Crystal & Space group & Functional & Remark & θ$_{D}$ from elastic constants [K] \\
\hline
orthorhombic LiBiI$_{4}$ & Imma & PET-MAD-S 1.6+D3(BJ) (machine-learned potential) & - & 122.2 \\
Se5S4 & P1 & PET-OMAD-S+D3(BJ) (machine-learned potential) & - & 224.4 \\
orthorhombic Sn$_{2}$GeSiO$_{8}$ & Pmmm & MACE-MPA-0+D3(BJ) (machine-learned potential) & - & 661.0 \\
monoclinic In$_{4}$AsPSb$_{2}$ & Pm & GGA-PBE & doubtful & 218.6 \\
orthorhombic Al$_{4}$BSb$_{5}$ & Imm2 & PET-MAD-S 1.6+D3(BJ) (machine-learned potential) & - & 307.0 \\
Sc2In2AlGa3O12 & R3 & SevenNet-0 (machine-learned potential) & - & 515.5 \\
monoclinic InGa$_{4}$PSb$_{4}$ & Cm & GGA-PBEsol & doubtful & 258.8 \\
orthorhombic HfTa$_{2}$TiO$_{8}$ & Cmm2 & SevenNet-l3i5 (machine-learned potential) & - & 447.2 \\
ThAl2Pt & Cmcm & MACE-MPA-0 (machine-learned potential) & - & 247.5 \\
BaCdO2 & P4/mmm & PBE+D3(BJ) & - & 319.1 \\
SnSi & F-43m & DFT-LDA & - & 329.4 \\
orthorhombic GaB$_{3}$Sb$_{2}$P$_{2}$ & Cmm2 & WC & doubtful: the k-mesh, or the interpolation on it, may be too coarse & 485.4 \\
Zn3CdTe4 & P-43m & PET-OMat-S (machine-learned potential) & - & 193.5 \\
monoclinic CaSc$_{2}$Te$_{2}$Se$_{2}$ & P2/m & PET-OMat-S+D3(BJ) (machine-learned potential) & - & 268.6 \\
orthorhombic Fe$_{4}$Co$_{6}$MnNi$_{5}$ & Fmmm & PET-OMat-S (machine-learned potential) & - & 437.7 \\
In5AlP6 & Pmm2 & GGA-PBEsol & - & 317.6 \\
orthorhombic Sc$_{4}$HfZrO$_{10}$ & Amm2 & SevenNet-0 (machine-learned potential) & - & 496.3 \\
cubic CuNi$_{3}$ & Pm-3m & MACE-MPA-0 (machine-learned potential) & - & 450.2 \\
SnSi2Ge & Fmm2 & GGA-PBE & - & 320.5 \\
trigonal In$_{2}$AlPSb$_{2}$ & P3m1 & GGA-PBEsol & - & 231.8 \\
Li4SSe & R-3m & PBE+D4 & - & 466.1 \\
ZrBe & C2/m & PET-OMAD-S (machine-learned potential) & - & 399.3 \\
tetragonal Cd$_{2}$TeSe & P-4m2 & GGA-PBE & - & 166.3 \\
monoclinic AgAu$_{4}$In$_{5}$ & Pm & PET-MAD-S 1.6 (machine-learned potential) & - & 123.1 \\